Relaxed structures from a DFT study of C on Sb's site at the Ga core of the 90° Shockley partial in GaSb (F-43m)

They can include metastable forms and reference structures, such as a clean host or a free molecule. Learned potentials proposed many of the starting structures, and made any amorphous part.

The defect in the dipole's cell (CGa288Sb287, charge +1, net moment 0.1 μB), relaxed in r2SCAN:
576
Lattice="21.2393 -21.3152 0.0118 23.7565 21.3152 -0.032 0 0 17.3492" pbc="T T T"
Sb 22.126 -18.206 0.016
Ga 24.605 -17.309 0.017
Sb 24.491 -14.654 0.011
Sb 16.973 -14.629 0.016
Ga 19.484 -13.744 0.017
Ga 26.963 -13.734 0.013
Sb 11.88 -11.075 0.034
Sb 19.444 -11.082 0.016
Sb 26.926 -11.09 0.006
Ga 21.955 -10.205 0.009
Ga 14.393 -10.143 0.023
Sb 29.431 -7.579 -0.001
Sb 21.986 -7.544 0.012
Sb 14.421 -7.448 0.021
Ga 24.494 -6.658 0.006
Ga 31.92 -6.708 0.018
Ga 9.311 -6.611 0.026
Ga 16.977 -6.638 0.013
Sb 31.967 -4.056 0.018
Sb 17.114 -3.981 0.003
Sb 24.61 -3.996 0.007
Sb 9.215 -3.948 0.037
Ga 4.161 -3.101 0.028
Ga 19.655 -3.099 0.009
Ga 27.121 -3.103 -0.003
Ga 1.233 0.451 0.03
Ga 22.467 0.456 0.012
Sb 22.837 3.1 0.006
Sb 38.35 3.067 0.008
Sb 15.546 3.287 -0.003
Ga 25.367 4.008 0.002
Ga 40.846 4.025 -0.007
Ga 18.027 4.077 -0.003
Sb 33.098 6.614 0.029
Sb 18.076 6.703 0.005
Sb 25.495 6.667 0.003
Ga 35.628 7.54 0.002
Ga 20.56 7.573 -0.002
Ga 28.019 7.55 0.006
Sb 13.127 10.168 -0.012
Sb 20.58 10.217 0.005
Sb 28.064 10.216 0.004
Ga 15.61 11.038 0.029
Ga 23.066 11.113 -0.004
Ga 30.583 11.106 0.018
Sb 23.028 13.769 -0.006
Sb 30.56 13.776 0.004
Ga 18.055 14.571 -0.012
Ga 25.522 14.66 -0.006
Sb 25.417 17.319 -0.014
Ga 20.404 18.183 -0.014
Sb 3.776 -0.446 0.091
Sb 19.931 -0.448 0.052
Ga 8.539 0.44 0.053
Ga 33.073 3.918 0.072
Sb 15.584 13.676 0.069
Ga 34.466 -3.263 0.19
Ga 15.102 0.705 0.177
Sb 34.985 -0.681 0.697
Ga 12.716 0.929 0.657
Sb 37.624 -0.657 1.919
Sb 11.882 3.066 2.046
Sb 30.635 -11.126 2.15
Sb 13.211 -3.708 2.096
Ga 15.846 -3.028 2.123
Sb 31.099 -0.5 2.122
Ga 26.268 0.46 2.094
Ga 42.514 0.475 2.139
Ga 7.062 4.024 2.147
Ga 9.43 7.557 2.105
Sb 18.389 -18.188 2.18
Ga 20.881 -17.291 2.183
Sb 20.753 -14.638 2.18
Sb 28.2 -14.649 2.164
Ga 15.655 -13.782 2.184
Ga 23.247 -13.755 2.175
Sb 15.649 -11.091 2.181
Sb 23.203 -11.1 2.173
Ga 33.13 -10.296 2.161
Ga 18.176 -10.2 2.186
Ga 25.694 -10.208 2.174
Ga 10.625 -10.133 2.206
Sb 33.115 -7.669 2.166
Sb 25.717 -7.556 2.172
Sb 18.212 -7.527 2.194
Sb 10.63 -7.427 2.205
Ga 20.741 -6.655 2.181
Ga 28.213 -6.682 2.164
Ga 13.143 -6.444 2.165
Sb 5.473 -3.963 2.204
Sb 20.861 -3.991 2.191
Sb 28.304 -4.024 2.165
Ga 38.004 -3.273 2.169
Ga 30.797 -3.159 2.189
Ga 23.389 -3.096 2.173
Sb 23.713 -0.445 2.154
Ga 5.088 0.455 2.244
Ga 18.73 0.45 2.243
Sb 4.61 3.098 2.173
Sb 19.114 3.094 2.185
Sb 26.632 3.107 2.155
Ga 36.934 3.867 2.17
Ga 21.622 3.991 2.178
Ga 29.205 3.973 2.163
Ga 14.286 4.099 2.169
Sb 21.752 6.649 2.171
Sb 29.297 6.649 2.166
Sb 36.884 6.578 2.161
Sb 14.349 6.717 2.173
Ga 16.84 7.541 2.18
Ga 31.842 7.519 2.21
Ga 24.254 7.558 2.171
Sb 16.851 10.177 2.192
Sb 24.303 10.22 2.17
Sb 31.873 10.218 2.186
Ga 19.327 11.079 2.175
Ga 26.81 11.118 2.17
Sb 19.29 13.728 2.172
Sb 26.793 13.782 2.166
Ga 21.764 14.634 2.164
Ga 29.302 14.688 2.178
Sb 21.653 17.289 2.153
Ga 24.124 18.194 2.151
Sb 23.779 20.854 2.157
Ga 35.589 -6.82 2.278
Ga 7.993 -3.031 2.279
Sb 16.172 -0.4 2.317
Sb 34.287 3.013 2.294
Sb 35.56 -4.188 2.378
Sb 7.68 -0.37 2.396
Ga 33.545 0.446 2.612
Sb 41.227 -0.463 4.244
Ga 29.865 0.448 4.242
Ga 38.651 0.456 4.201
Sb 22.132 -18.202 4.349
Ga 24.61 -17.305 4.347
Sb 24.484 -14.656 4.342
Sb 16.969 -14.642 4.346
Ga 19.482 -13.757 4.345
Ga 26.965 -13.775 4.336
Sb 19.448 -11.095 4.346
Sb 26.911 -11.129 4.336
Ga 29.395 -10.268 4.321
Ga 21.956 -10.214 4.342
Ga 14.39 -10.14 4.335
Sb 21.989 -7.554 4.342
Sb 29.385 -7.634 4.331
Sb 14.412 -7.441 4.319
Ga 31.883 -6.856 4.335
Ga 24.492 -6.66 4.338
Sb 31.881 -4.238 4.332
Sb 24.609 -4.003 4.334
Ga 27.113 -3.112 4.329
Ga 12.362 -2.486 4.343
Sb 3.767 -0.461 4.347
Sb 27.376 -0.456 4.303
Ga 1.257 0.46 4.326
Ga 22.5 0.455 4.347
Sb 15.349 2.958 4.303
Sb 8.248 3.134 4.331
Sb 22.859 3.103 4.335
Sb 38.319 3.101 4.322
Ga 17.838 3.919 4.34
Ga 25.389 4.008 4.325
Ga 40.843 4.012 4.309
Ga 10.69 4.057 4.295
Sb 18.005 6.591 4.346
Sb 10.678 6.693 4.255
Sb 25.517 6.675 4.33
Ga 20.498 7.506 4.336
Ga 35.628 7.519 4.34
Ga 13.141 7.588 4.336
Ga 28.042 7.573 4.329
Sb 13.12 10.211 4.341
Sb 20.55 10.166 4.336
Sb 28.099 10.251 4.332
Ga 23.038 11.083 4.337
Ga 30.624 11.176 4.343
Sb 23.01 13.743 4.333
Sb 30.65 13.873 4.337
Ga 18.054 14.593 4.349
Ga 25.502 14.639 4.33
Sb 25.389 17.298 4.321
Ga 20.41 18.2 4.316
Sb 11.881 -11.093 4.361
Ga 16.958 -6.586 4.355
Ga 9.415 -6.397 4.374
Sb 39.217 -4.073 4.364
Sb 17.027 -3.913 4.367
Sb 9.537 -3.669 4.385
Ga 4.123 -3.121 4.356
Ga 19.602 -3.086 4.351
Sb 19.936 -0.436 4.41
Ga 14.627 0.229 4.447
Sb 30.432 3.064 4.359
Sb 33.091 6.601 4.409
Ga 15.621 11.025 4.368
Sb 15.603 13.653 4.408
Ga 34.29 -3.29 4.544
Ga 33.055 3.903 4.468
C 12.803 -0.563 4.616
Ga 8.995 0.567 4.616
Sb 33.797 -0.696 5.068
Ga 11.369 0.398 5.558
Sb 31.144 -0.673 6.261
Sb 37.663 -0.504 6.433
Ga 42.492 0.46 6.417
Sb 11.871 2.999 6.375
Ga 9.442 7.548 6.438
Sb 18.362 -18.199 6.514
Ga 20.862 -17.305 6.515
Sb 20.74 -14.649 6.518
Sb 28.2 -14.637 6.51
Ga 23.237 -13.768 6.513
Ga 15.702 -13.732 6.513
Sb 15.672 -11.059 6.499
Sb 23.191 -11.112 6.513
Sb 30.638 -11.126 6.486
Ga 33.121 -10.262 6.522
Ga 18.195 -10.188 6.509
Ga 25.682 -10.225 6.502
Ga 10.623 -10.15 6.527
Sb 25.699 -7.575 6.507
Sb 33.11 -7.634 6.531
Sb 10.635 -7.451 6.524
Sb 18.229 -7.525 6.504
Ga 20.753 -6.654 6.508
Ga 28.193 -6.721 6.502
Ga 13.165 -6.527 6.497
Sb 28.254 -4.076 6.504
Sb 5.445 -3.991 6.514
Sb 20.874 -3.996 6.501
Sb 13.236 -3.831 6.51
Ga 30.742 -3.276 6.48
Ga 37.962 -3.17 6.511
Ga 23.4 -3.101 6.502
Ga 7.949 -3.048 6.476
Sb 23.726 -0.451 6.504
Sb 7.419 -0.419 6.545
Ga 4.921 0.459 6.522
Ga 26.241 0.476 6.488
Sb 4.606 3.114 6.501
Sb 19.104 3.084 6.503
Sb 26.612 3.119 6.503
Ga 7.066 4.038 6.502
Ga 14.299 4.008 6.457
Ga 21.618 3.983 6.495
Ga 29.164 4.008 6.496
Ga 37.039 3.996 6.528
Sb 21.751 6.644 6.502
Sb 14.333 6.65 6.488
Sb 29.28 6.673 6.507
Sb 36.95 6.665 6.506
Ga 16.818 7.519 6.512
Ga 24.256 7.546 6.497
Ga 31.817 7.553 6.544
Sb 16.844 10.161 6.534
Sb 24.302 10.208 6.501
Sb 31.862 10.236 6.519
Ga 19.326 11.055 6.505
Ga 26.809 11.101 6.499
Sb 19.3 13.702 6.502
Sb 26.782 13.765 6.495
Ga 21.765 14.642 6.498
Ga 29.289 14.664 6.494
Sb 21.658 17.302 6.49
Ga 24.131 18.207 6.488
Sb 23.801 20.87 6.457
Ga 35.596 -6.807 6.582
Ga 15.816 -3.014 6.599
Ga 18.61 0.452 6.559
Sb 34.519 3.066 6.637
Sb 35.567 -4.176 6.651
Sb 15.994 -0.354 6.691
Ga 35.235 0.491 6.946
Sb 11.079 -0.429 8.198
Ga 30.129 0.45 8.542
Ga 10.712 4.025 8.53
Sb 14.443 -7.499 8.645
Ga 11.727 -3.004 8.586
Sb 27.541 -0.46 8.589
Sb 41.384 -0.464 8.624
Ga 38.9 0.439 8.552
Ga 22.495 0.456 8.648
Sb 30.47 3.093 8.636
Sb 10.659 6.664 8.597
Ga 13.131 7.545 8.649
Sb 22.127 -18.205 8.683
Ga 24.606 -17.309 8.68
Sb 24.491 -14.653 8.68
Sb 16.972 -14.63 8.688
Ga 19.483 -13.745 8.688
Ga 26.963 -13.73 8.664
Sb 11.881 -11.084 8.699
Sb 19.444 -11.083 8.685
Sb 26.924 -11.087 8.671
Ga 14.404 -10.179 8.673
Ga 21.954 -10.205 8.681
Ga 29.418 -10.224 8.654
Sb 29.43 -7.577 8.671
Sb 21.986 -7.545 8.682
Ga 24.494 -6.658 8.677
Ga 31.919 -6.707 8.692
Ga 9.31 -6.614 8.697
Ga 16.985 -6.649 8.682
Sb 31.965 -4.055 8.692
Sb 39.207 -4.102 8.656
Sb 9.219 -3.951 8.686
Sb 17.125 -3.991 8.69
Sb 24.61 -3.996 8.675
Ga 4.16 -3.099 8.69
Ga 19.664 -3.106 8.682
Ga 27.121 -3.103 8.669
Sb 19.973 -0.456 8.654
Sb 3.802 -0.441 8.734
Ga 8.61 0.435 8.72
Ga 1.25 0.453 8.689
Sb 8.269 3.103 8.659
Sb 22.844 3.102 8.668
Sb 38.349 3.067 8.681
Sb 15.513 3.223 8.668
Ga 33.071 3.915 8.745
Ga 17.987 4.049 8.675
Ga 25.371 4.009 8.669
Ga 40.846 4.025 8.665
Sb 33.097 6.61 8.7
Sb 18.067 6.683 8.681
Sb 25.497 6.667 8.673
Ga 28.02 7.55 8.678
Ga 35.627 7.533 8.672
Ga 20.55 7.563 8.674
Sb 13.124 10.173 8.66
Sb 20.577 10.211 8.678
Sb 28.064 10.215 8.676
Ga 15.609 11.039 8.701
Ga 23.064 11.11 8.669
Ga 30.582 11.103 8.691
Sb 15.583 13.677 8.743
Sb 23.028 13.768 8.667
Sb 30.56 13.774 8.673
Ga 18.055 14.571 8.661
Ga 25.521 14.661 8.665
Sb 25.417 17.32 8.657
Ga 20.404 18.184 8.659
Ga 34.465 -3.263 8.865
Ga 14.945 0.656 8.982
Sb 34.981 -0.681 9.372
Ga 12.667 0.635 10.007
Sb 37.622 -0.655 10.594
Sb 13.236 -3.872 10.703
Sb 11.883 3.125 10.697
Sb 28.19 -14.621 10.823
Ga 23.247 -13.754 10.846
Sb 23.201 -11.098 10.847
Sb 30.634 -11.122 10.816
Ga 33.128 -10.291 10.834
Ga 25.693 -10.209 10.844
Sb 33.114 -7.666 10.841
Sb 25.715 -7.555 10.846
Ga 28.212 -6.683 10.839
Ga 13.177 -6.556 10.786
Sb 28.302 -4.024 10.84
Ga 38.003 -3.271 10.844
Ga 15.86 -3.051 10.824
Ga 23.399 -3.098 10.845
Sb 31.091 -0.499 10.798
Sb 23.721 -0.446 10.811
Ga 26.272 0.458 10.761
Ga 42.518 0.478 10.807
Sb 4.598 3.1 10.841
Sb 19.15 3.102 10.844
Sb 26.632 3.105 10.825
Ga 36.932 3.866 10.844
Ga 21.645 4.001 10.843
Ga 29.204 3.968 10.835
Ga 7.034 4.061 10.79
Ga 14.289 4.136 10.8
Sb 29.294 6.644 10.838
Sb 36.883 6.576 10.834
Sb 14.352 6.747 10.842
Sb 21.765 6.657 10.843
Ga 9.43 7.56 10.76
Ga 16.848 7.556 10.848
Ga 24.263 7.562 10.843
Sb 24.306 10.223 10.842
Ga 19.333 11.086 10.846
Ga 26.812 11.117 10.842
Sb 19.293 13.734 10.846
Sb 26.79 13.782 10.838
Ga 21.768 14.638 10.837
Ga 29.3 14.682 10.845
Sb 21.656 17.292 10.826
Ga 24.127 18.198 10.822
Sb 23.785 20.859 10.816
Sb 18.388 -18.184 10.854
Ga 20.882 -17.289 10.853
Sb 20.752 -14.637 10.852
Ga 15.655 -13.786 10.859
Sb 15.649 -11.096 10.853
Ga 10.623 -10.158 10.875
Ga 18.177 -10.21 10.86
Sb 10.636 -7.462 10.862
Sb 18.216 -7.539 10.866
Ga 20.743 -6.66 10.854
Sb 5.459 -3.967 10.873
Sb 20.875 -3.996 10.861
Ga 30.795 -3.159 10.864
Ga 7.974 -3.034 10.898
Sb 16.409 -0.433 10.894
Ga 18.899 0.448 10.87
Ga 5.077 0.456 10.902
Ga 31.839 7.509 10.883
Sb 16.855 10.189 10.865
Sb 31.868 10.204 10.857
Ga 35.589 -6.818 10.952
Sb 7.664 -0.37 11.044
Sb 34.284 3.012 10.969
Sb 35.559 -4.186 11.053
Ga 33.539 0.445 11.287
Sb 12.686 -0.398 12.53
Ga 12.079 -2.985 12.918
Sb 41.233 -0.46 12.916
Ga 29.856 0.447 12.92
Ga 38.655 0.457 12.875
Sb 15.443 3.107 12.947
Ga 10.68 4.094 12.891
Sb 10.662 6.721 12.926
Sb 22.127 -18.201 13.023
Ga 24.605 -17.303 13.021
Sb 24.481 -14.655 13.017
Sb 16.966 -14.635 13.027
Ga 19.483 -13.758 13.022
Ga 26.961 -13.767 13.009
Sb 11.881 -11.102 13.036
Sb 19.447 -11.097 13.024
Sb 26.908 -11.124 13.011
Ga 29.397 -10.273 12.995
Ga 14.394 -10.155 13.017
Ga 21.956 -10.214 13.019
Sb 21.987 -7.553 13.021
Sb 29.386 -7.636 13.006
Sb 14.414 -7.463 12.995
Ga 31.883 -6.855 13.011
Ga 24.492 -6.661 13.015
Ga 16.962 -6.614 13.031
Ga 9.391 -6.498 13.039
Sb 31.88 -4.237 13.008
Sb 39.22 -4.07 13.038
Sb 24.611 -4.002 13.012
Sb 17.058 -3.943 13.036
Sb 9.414 -3.787 13.04
Ga 4.121 -3.118 13.028
Ga 19.631 -3.091 13.025
Ga 27.114 -3.112 13.006
Sb 3.751 -0.459 13.007
Sb 27.363 -0.454 12.983
Ga 15.161 0.443 13.031
Ga 1.244 0.462 12.994
Ga 22.552 0.455 13.024
Sb 22.873 3.106 13.006
Sb 30.427 3.063 13.035
Sb 38.32 3.103 12.997
Sb 8.2 3.235 12.993
Ga 17.93 3.988 13.005
Ga 25.397 4.007 12.998
Ga 40.843 4.017 12.986
Sb 18.039 6.64 13.015
Sb 25.518 6.672 13.004
Ga 20.529 7.533 13.009
Ga 35.626 7.513 13.015
Ga 13.132 7.598 13.006
Ga 28.04 7.564 13.003
Sb 13.12 10.219 13.015
Sb 20.563 10.186 13.01
Sb 28.09 10.238 13.006
Ga 15.622 11.03 13.042
Ga 23.05 11.094 13.011
Ga 30.613 11.147 13.016
Sb 23.014 13.752 13.007
Sb 30.623 13.836 13.008
Ga 18.057 14.597 13.023
Ga 25.506 14.643 13.004
Sb 25.389 17.301 12.995
Ga 20.414 18.203 12.99
Sb 20.013 -0.446 13.076
Ga 33.051 3.9 13.144
Sb 33.089 6.597 13.085
Sb 15.605 13.658 13.083
Ga 34.288 -3.29 13.22
Ga 8.742 0.663 13.303
Sb 33.794 -0.695 13.744
Ga 11.029 0.639 14.27
Sb 31.141 -0.673 14.937
Sb 11.827 3.106 15.042
Sb 37.665 -0.503 15.107
Ga 42.493 0.461 15.093
Ga 14.308 4.008 15.129
Ga 9.436 7.551 15.121
Sb 23.802 20.871 15.134
Sb 18.362 -18.198 15.19
Ga 20.863 -17.305 15.195
Sb 20.741 -14.648 15.195
Sb 28.187 -14.614 15.195
Ga 23.239 -13.768 15.191
Ga 15.699 -13.721 15.199
Sb 23.192 -11.111 15.19
Sb 30.638 -11.124 15.166
Sb 15.666 -11.044 15.195
Ga 33.122 -10.263 15.2
Ga 10.624 -10.161 15.204
Ga 18.195 -10.191 15.19
Ga 25.684 -10.228 15.183
Sb 25.7 -7.577 15.185
Sb 33.111 -7.635 15.207
Sb 10.636 -7.464 15.206
Sb 18.226 -7.529 15.189
Ga 20.751 -6.653 15.189
Ga 28.195 -6.723 15.178
Ga 13.172 -6.547 15.185
Sb 28.254 -4.077 15.181
Sb 5.433 -4 15.19
Sb 20.88 -3.994 15.186
Sb 13.228 -3.856 15.175
Ga 30.741 -3.276 15.157
Ga 37.963 -3.169 15.185
Ga 7.931 -3.051 15.189
Ga 23.405 -3.099 15.182
Ga 15.828 -3.03 15.229
Sb 7.318 -0.434 15.248
Sb 23.716 -0.447 15.211
Ga 4.841 0.454 15.213
Ga 18.729 0.453 15.23
Ga 26.234 0.476 15.18
Sb 4.592 3.115 15.182
Sb 19.136 3.097 15.175
Sb 26.608 3.119 15.184
Ga 21.643 3.99 15.171
Ga 29.161 4.006 15.175
Ga 37.04 3.997 15.205
Ga 7.039 4.071 15.191
Sb 14.331 6.656 15.156
Sb 21.761 6.651 15.177
Sb 29.278 6.671 15.184
Sb 36.949 6.668 15.184
Ga 16.82 7.524 15.183
Ga 24.264 7.549 15.173
Ga 31.815 7.549 15.221
Sb 16.845 10.166 15.208
Sb 24.304 10.21 15.177
Sb 31.86 10.231 15.195
Ga 19.329 11.058 15.179
Ga 26.81 11.099 15.175
Sb 19.301 13.705 15.177
Sb 26.779 13.762 15.171
Ga 21.767 14.644 15.174
Ga 29.286 14.654 15.172
Sb 21.66 17.304 15.165
Ga 24.134 18.208 15.166
Ga 35.597 -6.807 15.257
Sb 35.567 -4.175 15.325
Sb 16.154 -0.374 15.323
Sb 34.519 3.067 15.313
Ga 35.236 0.492 15.62
Sb 10.956 -0.48 16.745
Ga 38.902 0.439 17.228
Ga 30.13 0.452 17.22
Ga 10.7 4.047 17.245
Ga 29.419 -10.227 17.335
Sb 39.208 -4.102 17.331
Ga 11.729 -3.018 17.255
Sb 27.542 -0.459 17.272
Sb 41.387 -0.465 17.3
Sb 8.264 3.109 17.326
Sb 30.47 3.095 17.314
Sb 10.659 6.68 17.289
Ga 13.139 7.538 17.33
